Crystal, Symmetry, Case, Theory, Remark, ¹¹⁵In nuclear quadrupole coupling constant [MHz], N↑ − N↓ in the atom's Voronoi cell [electrons]
bixbyite indium oxide, Ia-3, "Ga-Mg pair (Ga_In–Mg_In), charge 0, spin 1/2, on the In site with 6 O at a mean 2.18 Å and the In site with 6 O at a mean 2.19 Å, about C1 symmetry, nucleus: In with 6 O at 2.18 to 2.20 Å, 3.78 Å from the atom with the most spin", r2SCAN on HSE06 geometries, "a lower, rearranged state exists", 142, -0.002